formula, symmetry, method, volume [Å³ per atom]
Ta2W2Mo, Fmm2, EAM (force field), 17